First-principles data

[r2SCAN+rVV10] CH4(ads) on bare β-phase Si3N4(10-10), adsorbed as the whole molecule, 0.76 per square nanometre: net atoms-in-molecules (Bader) charge on the adsorbate = 0.04 e, E_vac(after adsorption) − E_vac(before adsorption) = -0.41 eV
[r2SCAN+rVV10//rev-vdW-DF2] reaction Al(CH3CH(CH2)CH3)(MeCp)* → Al(MeCp)* + CH3CH(CH2)CH3* on Al-terminated D023-ZrAl3(110) (remark: the same calculation in rev-vdW-DF2 missed its lab check; the saddle has no imaginary mode on a rigid slab): activation barrier relative to the adsorbed reactant = 0.13 eV
[RPBE//rev-vdW-DF2] reaction SiH2I2* → SiHI2* + H* on Si-terminated PtSi(011) (axes b < a < c) precovered with 6.3 Cl per nm², A = 1.58 nm² (remark: the surface itself rearranges; it binds differently on the clean surface): TS energy shift, covered minus clean surface, gas-referenced = 2.08 eV
[PBEsol on HSE06 geometries] diamond cubic Si (Fd-3m), Bi on Si's site next to interstitial Si, charge 0, spin 1/2, about Cs symmetry, nucleus: Si with 4 Si at 2.35 to 2.43 Å, 3.24 Å from the atom with the most spin, mean of 2 alike (remark: the isotropic part lacks core polarization): isotropic ²⁹Si hyperfine parameter A_iso = -79.3 MHz, anisotropic part b of the silicon-29 hyperfine interaction (where A∥ = a + 2b) = -1.54 MHz
[PBEsol] Re_6 cluster adsorbed on Cu(111), best structure from the search, no reaction with the substrate (remark: the same calculation in r2SCAN+rVV10 missed its lab check; a larger cell may hold a lower, longer shape): cluster binding energy per atom vs. separated adatoms on the surface (positive = bound) = 3.05 eV, energy to remove one atom from the cluster as an isolated adatom = 3.63 eV, energy per atom relative to the bulk metal = 2.41 eV, Eb/n relative to isolated gas-phase atoms (positive = bound) = 6.38 eV, energy cost of dividing into two surface-bound clusters with 4 and 2 atoms = 3.38 eV, energy cost of dividing into two surface-bound clusters with 3 and 3 atoms = 4.19 eV
[r2SCAN on r2SCAN+rVV10 geometries] Si0.5Ge0.5(100) with Si–OH and Ge–H on every dimer, alternating sides along the dimer row, C atom (in C11H24N3Zr; bonded to 3 H and N; one of 6 alike) of reacted ZrCp(NMe2)3 (turned into C11H24N3Zr (with H from the slab, on O)), coverage 0.82 × 10¹⁴ cm⁻² (remark: one random arrangement of the alloy; other products may be lower): C Bader charge (ground state) = 0.38 e, net Bader charge of the core-ionized carbon atom, core-hole charge included = -0.72 e, core-hole-induced increase in the adsorbate's Bader electron count (overestimates CT) = 0.12, range (max − min) of C 1s shifts over like atoms in the initial-state approximation = 0.69 eV
[r2SCAN] substitutional hafnium on an tantalum site in a-Ir45Ta55, avg. over sites (remark: not checked against measurements; a learned potential made the glass; only 2 sites gave a value): substitution energy with bulk Hf and bulk Ta as reference states = 0.16 eV
[RPBE on r2SCAN geometries] RhSi (rhodium silicide) (Pnma, no. 62), scandium diffusing by the vacancy mechanism, Rh sublattice, paired with V_Rh, lattice parameters b < a < c (remark: the same calculation in r2SCAN missed its lab check; an upper bound): Ea for diffusion at constant cv = 2.37 eV
[r2SCAN on r2SCAN+rVV10 geometries] amorphous SiO2 with 4.1 OH groups/nm², Al atom (bonded to 3 O of the surface) of the adsorbed product of the step O-H* + (O)2AlMe* → (O)3Al* + CH4 (earlier: AlMe3 monomer binds at O-H and loses Me as CH4, then the grafted group loses Me as CH4 to another O-H), coverage 0.69 × 10¹⁴ cm⁻² (remark: one small patch, and a learned potential made the glass; the surface is metastable, as it has a lower form; the product may have lower forms): Al Bader charge (ground state) = 2.47 e, net Bader charge of the core-ionized aluminum atom, core-hole charge included = 2.91 e, core-hole-induced increase in the adsorbate's Bader electron count (overestimates CT) = 0.56
[r2SCAN] substitutional W on the Mo sublattice at the (211) twin boundary in C11b MoSi2, Mo substitutional site, 1.6 Å off the boundary plane, 1 solute/0.85 nm² (remark: not checked against measurements): E_seg relative to a substitutional site in bulk MoSi2 (negative if bound) = 0.00 eV
[HSE06 + one-dimensional multiphonon theory] fluorite calcium fluoride, yttrium-for-calcium substitution (YCa), μ_tot(q = 0) = 1 μB, μ_tot(q = -1) = 0 μB, q = -1 in a metastable atomic configuration (remark: one charge is never the lowest (negative U); one charge would lose its carrier to a band; such values missed their lab check badly, and real capture can be far faster): direct nonradiative multiphonon electron capture cross section at T = 300 K, initial charge state 0 = 5.8e-20 cm², direct nonradiative multiphonon electron capture cross section at T = 150 K, initial charge state 0 = 3.4e-24 cm², direct nonradiative multiphonon electron capture cross section at T = 450 K, initial charge state 0 = 3e-18 cm², electron capture coefficient Cn at 300 K by direct multiphonon capture, initial charge state 0 = 9.1e-13 cm³/s, activation energy of the electron capture cross-section near 300 K, charge state 0 = 0.30 eV
[HSE06] AlN (aluminum nitride), beryllium–zirconium complex (BeAl–ZrAl), charge +1, spin 1/2, about C1 symmetry, nucleus: N with 4 Al at 1.89 to 1.90 Å, 2.88 Å from the atom with the most spin: isotropic part of the nitrogen-14 hyperfine tensor = 3.76 MHz, nitrogen-14 anisotropic hyperfine parameter (A∥ − a)/2 = 2.64 MHz, e²Qq/h (¹⁴N) = 0.23 MHz, quadrupolar asymmetry parameter ηQ = 0.46, ∫(ρ↑ − ρ↓) dV over the atom's Voronoi cell = 0.045 electrons, net s-electron spin within the atom's projector augmented-wave sphere = 0.002 electrons
[r2SCAN with semicore states] amorphous indium gallium zinc oxide with an atomic ratio of In:Ga:Zn = 5:1:3, In atom (bonded to 6 O at 2.15 to 2.20 Å), pristine, quenched model 5 (remark: such values missed their lab check, which had only other elements; a learned potential made the glass): nuclear quadrupole interaction constant C_Q(¹¹⁵In) = 113 MHz
[optB88-vdW//rev-vdW-DF2] dissociation of adsorbed H2 into 2 adsorbed H atoms on Rh(100) (remark: not checked against measurements): reaction energy with each species adsorbed separately = -0.89 eV
[DD-RSH-CAM] ordered Mg0.125Zn0.875Se (F-43m, no. 216), silver-for-zinc substitution (AgZn), ordered alloy, Wyckoff position 4b, coordinated by 4 Se at an average distance of 2.47 Å (remark: a further charge may be stable; this method missed its lab check): most positive thermodynamically stable charge state = 0.00 e, minimum stable charge q_min = -1 e
[r2SCAN on HSE06 geometries] ZnO (zinc oxide), copper–nitrogen complex (CuZn–NO), q = +3, S = 1/2, approximate Cs symmetry (remark: may be spin-contaminated): spin population summed over all Cu atoms = -0.17 electrons, spin population summed over all N atoms = 0.84 electrons, spin population summed over all O atoms = 0.30 electrons, spin population summed over all Zn atoms = 0.03 electrons
[HSE06-D3(BJ) on r2SCAN+rVV10 geometries] parallel bilayer MgBr2/ZrSe2 with MgBr2 uppermost, stacked AbC CaB, stacking written from the bottom layer up, anion sites capitalized, lattice mismatch fully accommodated by strain (remark: not checked against measurements): out-of-plane potential difference (top minus bottom, in vacuum) = 81.5 mV
[HSE06 on r2SCAN geometries] amorphous Ga-Zn oxide (Ga:Zn = 1:2), Ga atom (bonded to 4 O; 2.12 Å from the defect) at an O vacancy with one H 4.0 Å away (charge -1; as H on metal; the missing O was bonded to 1 Ga and 2 Zn; the metals nearest to the vacant site are Zn at 1.4 Å, Zn at 1.7 Å, Ga at 2.1 Å, Ga at 3.1 Å and Zn at 3.2 Å) (remark: such values missed their lab check; a learned potential made the glass; metals trap two of the electrons, and in HSE06 such forms are almost never as stable as charge +1): ⁷¹Ga quadrupole coupling C_Q (eQV_zz/h) = 36.8 MHz
[DD-r2SCAN] beta-gallium oxide, sulfur–vacancy complex (SO–VGa), 4 O around the Ga site (mean 1.84 Å) and 3 Ga around the O site (mean 1.91 Å), M = 1 μ_B for charge -2, 0 μ_B for charge -3 (remark: one charge is never the lowest (negative U); the host also self-traps holes; such values missed their lab check): Eem^vert (h⁺ capture, initial q = -3) = 2.67 eV, E_abs for hole photoemission to the valence band from q = -2 (vertical) = 4.74 eV
[r2SCAN] amorphous In-Ga mixed oxide with a molar In-to-Ga ratio of 1:2, In atom (with a share of the trapped electrons; neighbours O at 2.13, 2.16, 2.16 and 2.17 Å; nearest metal In at 3.06 Å; 2.77 Å from the defect) at interstitial H (charge -1; as a hydroxyl; nearest metals Ga at 2.4 Å, In at 2.8 Å, Ga at 2.9 Å, Ga at 3.1 Å and Ga at 3.4 Å) (remark: such values missed their lab check, which had only other elements; a learned potential made the glass; metals trap two of the electrons, and in HSE06 such forms are almost never as stable as charge +1; the sign means little, as η is near 1): nuclear quadrupole interaction constant C_Q(¹¹⁵In) = 151 MHz, ηQ = 0.99
[r2SCAN+rVV10] antipolar o-HfO2 (Pbca) with 6.25% Tb cation substitution compensated by 1.56% vacancies on the O sublattice, cell and ions relaxed to zero stress, single Hf30Tb2O63 SQS cell: volume per cation site = 33.38 Å3
[RPBE//rev-vdW-DF2] Si3H8(ads) → SiH3SiH2SiH2(ads) + H(ads) over Cl-precovered (7.2 per nm²) Ru/Si-terminated RuSi(110) of the CsCl type, A = 0.97 nm² (remark: the barrier may be too high, as the path starts above the reactants' lowest state; the saddle has no imaginary mode on a rigid slab; the surface itself rearranges; the layer rearranges into a higher form than its reference, and a lower one may exist; any barrier to entering the layer is left out; the saddle is mainly another motion than the bond's breaking; the top lies below the separated reactants or products): ETS relative to the gas-phase reactant = 0.89 eV
[HSE06 on r2SCAN geometries] amorphous In-Ga mixed oxide with a molar In-to-Ga ratio of 2:1, O atom (bonded to 2 In and 1 Ga; 3.64 Å from the defect) at interstitial H (charge -1; as H on metal; nearest metals Ga at 1.7 Å, In at 2.2 Å, In at 2.8 Å, Ga at 2.9 Å and Ga at 3.1 Å) (remark: such values missed their lab check; a learned potential made the glass; the structure isn't a minimum in HSE06; usually not the lowest form at this charge): C_Q(¹⁷O) = 4.46 MHz
[HSE06] Ge (germanium), nitrogen–tin complex (NGe–SnGe), most stable geometry for each charge state: lowest eigenvalue of the elastic dipole tensor in charge state -1, with the Fermi level at the VBM (positive for lattice expansion) = -10.9 eV, intermediate principal component of the defect elastic dipole in charge state -1, Fermi energy at the valence-band maximum, positive for a defect that expands the host = -10.2 eV, highest elastic dipole principal value for the defect with charge -1, Fermi level at the top of the valence band (expansion positive) = 7.6 eV